We ran MACE-MPA-0 (machine-learned potential) on Ru2CuNiAl4 (P4mm, No. 99) and found that its formation energy is -0.58 eV/atom.

When MoIrAu (P21/m) is calculated with HSE06 hybrid DFT, the atomic volume is 15.3 Å³ per atom.

When MgCd2S3 (P3m1, No. 156) is calculated with r2SCAN meta-GGA, the atomic volume is 24.5 Å³ per atom.

When B2 IrAl (Pm-3m) (+2% uniaxial strain along [110]) is calculated with PET-MAD-S 1.6 (machine-learned potential), the energy difference ΔE with respect to the unstrained lattice is 5.119 meV atom⁻¹ and the axial stress under uniaxial loading (tensile positive) is 5.980 GPa.

We ran TASK on NbSn2Te6 (C2/m) and found that its electronic DOS in a window of about ±0.2 eV centered on the Fermi energy is 0.561 states/eV per atom.

We ran mBEEF on Cd2SnSSe2 (P-3m1) (on the lattice of Pb2SnSSe2) and found that its calculated Eg^dir is 0.895 eV.

When Mn5B6 (Cmmm, No. 65) (NM calculation) is calculated with DFT-LDA, the calculated band gap is 0.00 eV.

We ran r2SCAN meta-GGA on orthorhombic AgCNS (Pnnm) and found that its electron band mass is 0.82 m_e.